| Compound | Symmetry | Theory | Theoretical Eg (G0W0, no excitonic correction) [eV] |
|---|---|---|---|
| Li₂TiCl₆ | R3̄, rhombohedral | G0W0 from r2SCAN, before the exciton | 4.42 |
| SrCaSiO4 | P21/c | G0W0 from r2SCAN, before the exciton | 7.57 |